Calculated properties

Compound	Space group	System	Functional	Remark	Result
monoclinic InGaZnO4	No. 10	N(O), cation-ordered model, O sublattice site surrounded by 3 In + 1 Zn at 2.12 Å on average, spin moment 1 μB at charge +4 and 2 μB at charge +3, higher-energy local minimum at charge +3	HISS + one-dimensional multiphonon theory with HSE06 coupling	it has rearranged away from the named sites; one charge is never the lowest (negative U); an unsure charge correction; from an extrapolated curve; near or past the s-wave limit, so it only shows fast capture; such values missed their lab check badly, and real capture can be far faster	σn(T = 300 K) for direct multiphonon capture of an electron at a defect of charge +4 1.7e-11 cm²
(101) face of alpha-cristobalite SiO2 carrying 4.9 hydroxyls per square nanometre as single silanols	-	surface O atom (bonded to Si, and to Zr of the adsorbate; 0.3 Å below the adsorbate-free surface's top heavy atom) beside the adsorbed product of the step O-ZrCl3* + H2O → O-ZrCl2(OH)* + HCl (earlier: ZrCl4 binds at O-H and loses Cl as HCl), adsorbed at a surface density of 0.61 × 10¹⁴ per cm²	PBEsol ΔSCF on r2SCAN+rVV10 geometries	its lab check passed, but had no case like this; the product may have lower forms	EB(O 1s) (adsorbate-free surface E_vac = 0, calibrated to one experimental line) 536.99 eV; O 1s binding energy shift relative to the substrate peak -0.96 eV